Computed values

[DFT-HSE06] monoclinic HfO2 (space group P2_1/c, monoclinic), C–Lu defect pair (C_O–Lu_Hf), charge +2, spin 1/2, on the O site with 3 Hf at a mean 2.08 Å, about C1 symmetry, nucleus: O with 1 C at 1.37 Å, 1 Hf at 2.13 Å and 1 Lu at 2.28 Å, 1.37 Å from the atom with the most spin: ¹⁷O principal hyperfine coupling constant (smallest in magnitude) = 6.27 MHz, intermediate-magnitude principal value of the ¹⁷O hyperfine tensor = 8.02 MHz, largest-magnitude principal value of the ¹⁷O hyperfine tensor = -57.0 MHz, A_iso^core(¹⁷O) = 16.5 MHz
[DFT-HSE06] corundum (Al2O3), Ge–Si defect pair (Ge_Al–Si_Al), charge +1, spin 1/2, about C1 symmetry, nucleus: O with 3 Al at 1.85 to 2.00 Å and 1 Ge at 1.87 Å, 1.87 Å from the atom with the most spin (remark: this charge is never the stable one): ¹⁷O principal hyperfine coupling constant (smallest in magnitude) = -83.2 MHz, intermediate-magnitude principal value of the ¹⁷O hyperfine tensor = -83.4 MHz, largest-magnitude principal value of the ¹⁷O hyperfine tensor = -127 MHz, A_iso^core(¹⁷O) = 10.4 MHz